According to PBE0-D3(BJ), the gas-phase reaction Hf(SiMe3)4 → Hf(SiMe3)3 + SiMe3 has a d(Hf-Si) to the leaving ligand in the reactant of 2.742 Å, a total Wiberg-Mayer bond order to the dissociating ligand of 0.86, an inverse compliance constant of the breaking bond of 107 N/m, a Σq_Bader over the atoms of the leaving ligand, reactant state of -0.43 e and an unrelaxed electronic dissociation energy of 266 kJ/mol.